La2Pt7 (space group R-3m, no. 166) by r²SCAN => worst-axis ρ0λ 24.8 ×10⁻¹⁶ Ω m²
CeSi (space group Pnma, no. 62) by r²SCAN => real part of the relative permittivity at 633 nm 6.1, absorptive part ε2 of the complex permittivity for 633 nm light 15
EuCoP2O7 (space group P-1, no. 2) by r2SCAN+U => μ_0M_s 0.36 T
C8H10ClNO3 (space group P-1, no. 2) by r2SCAN+rVV10 => hole eff. mass (16° from a) 18 mₑ, hole effective mass along a direction 17° from [1−1−1] 40 mₑ
SrMgIrO6 (space group P312) by r²SCAN => Fermi-level DOS projected onto Sr 4d orbitals (per eV per Sr atom) 0.074, Fermi-level DOS projected onto Ir 5d orbitals (per eV per Ir atom) 0.95, Fermi-level DOS projected onto O 2p orbitals (per eV per O atom) 0.27
Zr4NiN2 (space group Cmcm) by r²SCAN => DOS at the Fermi level 0.59 per eV per atom
PdCu2Au6 (space group C2/m, no. 12) by r²SCAN => theoretical bandgap energy 0.00 eV
Na2SO3 (space group P-3, no. 147) by r²SCAN => Eg (r2SCAN, no SOC) 5.40 eV
V2MnRh3 (space group Cmmm, no. 65) by r²SCAN => electric field gradient Vzz at V 0.46 ×10²¹ V/m², EFG asymmetry parameter η at the V site 0.57, unsigned quadrupole coupling constant (QCC) of V 0.581 MHz, highest NQR transition frequency for V 0.120 MHz, electric field gradient Vzz at Mn 0.79 ×10²¹ V/m², EFG asymmetry parameter η at the Mn site 0.56
Rb2Ga2O(OH)6 (space group Aea2, no. 41) by r²SCAN => E_f -1.55 eV/atom
Fe2Pt3Ag (space group P4/mmm, no. 123) by r²SCAN => mean Fe Bader volume 9.8 Å^3, mean Pt Bader volume 17.9 Å^3, mean Ag Bader volume 14.9 Å^3
Rb2Sm2ZrSe6 (space group C2/m) by r2SCAN+rVV10 => conduction-band effective mass along b 0.41 mₑ, me* at 6° from the (100) plane normal 0.83 mₑ, electron effective mass in a direction tilted 6 degrees from the c axis 1.8 mₑ
Zr12Zn3In (space group P4/mmm) by r²SCAN => imaginary part of the interband dielectric function at 3 eV 14, imaginary part of the interband dielectric function at 5 eV 5.9
Sc2PtGa3 (space group P3m1, no. 156) by r²SCAN => real part of the relative permittivity at 633 nm 7.8, absorptive part ε2 of the complex permittivity for 633 nm light 24
Mg3PtAu2 (space group P4/mmm) by r²SCAN (remark: metallic, and in good metals electrons carry most of the heat) => electronic heat conductivity λe at 300 K by the Wiedemann–Franz–Lorenz law 110 W/m-K, B/G 3.32, speed of sound (longitudinal) 3.64 km s⁻¹, shear sound velocity 1.69 km s⁻¹, average acoustic velocity 1.90 km s⁻¹, ΘD 221 K, κph,min 0.60 W/m-K
KPaO2Se (space group P4mm, no. 99) by r²SCAN => electric field gradient Vzz at K 2.43 ×10²¹ V/m², EFG asymmetry parameter η at the K site 0.00, unsigned quadrupole coupling constant (QCC) of K 3.54 MHz, highest NQR transition frequency for K 1.77 MHz, electric field gradient Vzz at Pa 55.2 ×10²¹ V/m², EFG asymmetry parameter η at the Pa site 0.00
K6U5V2O23 (space group P2_1/c, no. 14) by r²SCAN => density-of-states mass of conduction electrons 27 mₑ, effective density of states in the conduction band at 300 K 3.5e+21 per cm³, energy difference between the first and second conduction bands 0.00 eV, mh* 5.4 mₑ, density-of-states mass md* for holes 5.0 mₑ, 300 K effective density of valence-band states NV 2.8e+20 per cm³
Rb5AuF8 (space group I-4, no. 82) by r²SCAN => hull distance 44 meV/atom, cohesive energy of the solid 3.45 eV/atom, theoretical density 4.51 g/cm3, SOC-corrected formation energy -2.442 eV/atom
MnInTeO6 (space group Pc, no. 7) by HSE06 => theoretical bandgap energy 2.28 eV
MgZnGa14 (space group Cmmm) by r²SCAN => real part of the relative permittivity at 633 nm -59, absorptive part ε2 of the complex permittivity for 633 nm light 19
Ba2Pt3Ga (space group Pmm2) by r²SCAN => real part of the relative permittivity at 633 nm 3.2, absorptive part ε2 of the complex permittivity for 633 nm light 12
CrTiF5 (space group C2/m, no. 12) by r2SCAN+U => net spin moment 0.00 μB/atom [lab value: CrTiF5 (C2/c): saturation moment per atom = 0.254 μB (spontaneous, extrapolated to 0 K)]
NaSbSeS (space group R3m, no. 160) by HSE06 => theoretical min. direct gap 1.63 eV, theoretical fundamental gap including spin–orbit effects 1.26 eV, theoretical min. direct gap (incl. SOC) 1.54 eV
Pd2PtAg2Au2 (space group C2/m) by r²SCAN => mean net atomic charge of Pd from Bader analysis 0.01 e, mean net atomic charge of Pt from Bader analysis -0.26 e, mean net atomic charge of Ag from Bader analysis 0.25 e, mean net atomic charge of Au from Bader analysis -0.13 e
ordered TlAgSe1.5S0.5 (space group C2, no. 5) by r2SCAN+rVV10 => imaginary part of the interband dielectric function at 0.5 eV 5.0, imaginary part of the interband dielectric function at 0.75 eV 4.9, imaginary part of the interband dielectric function at 1 eV 5.3, imaginary part of the interband dielectric function at 1.25 eV 6.6, imaginary part of the interband dielectric function at 1.5 eV 11, imaginary part of the interband dielectric function at 2 eV 7.5
BaAg2Te2 (space group P-1, no. 2) by r2SCAN+rVV10 => modulus of elasticity in shear 14.7 GPa, elastic modulus (E) 39.3 GPa, Poisson coefficient 0.33, theoretical density 6.62 g/cm3, K 36.5 GPa, elastic anisotropy (universal index) 3.6
Au2AgSb (space group Pmc2_1, no. 26) by r²SCAN => Fermi-level DOS projected onto Au 5d orbitals (per eV per Au atom) 0.11, Fermi-level DOS projected onto Ag 4d orbitals (per eV per Ag atom) 0.047, Fermi-level DOS projected onto Sb 5s orbitals (per eV per Sb atom) 0.044, Fermi-level DOS projected onto Sb 5p orbitals (per eV per Sb atom) 0.59
TiNiRuIr (space group Pmmm, no. 47) by r²SCAN => electric field gradient Vzz at Ti -1.18 ×10²¹ V/m², EFG asymmetry parameter η at the Ti site 0.39, unsigned quadrupole coupling constant (QCC) of Ti 7.04 MHz, highest NQR transition frequency for Ti 1.49 MHz, electric field gradient Vzz at Ni 1.11 ×10²¹ V/m², EFG asymmetry parameter η at the Ni site 0.57
LiPuHfS4 (space group Imma, no. 74) by HSE06 => theoretical bandgap energy 1.41 eV
Mo13O33 (space group P1, no. 1) by r2SCAN+U => electron effective mass at 15° from [111] 8.2 mₑ, electron effective mass at 24° from [1−11] 9.7 mₑ, electron effective mass at 23° from [11−1] 13 mₑ
CsCeCoSe3 (space group Cmcm) by HSE06 => theoretical min. direct gap 1.55 eV
Rh2FeGa (space group P4/mmm) by r²SCAN => imaginary part of the interband dielectric function at 0.5 eV 54, imaginary part of the interband dielectric function at 0.75 eV 27, imaginary part of the interband dielectric function at 1 eV 23, imaginary part of the interband dielectric function at 1.25 eV 24, imaginary part of the interband dielectric function at 1.5 eV 28, imaginary part of the interband dielectric function at 2 eV 30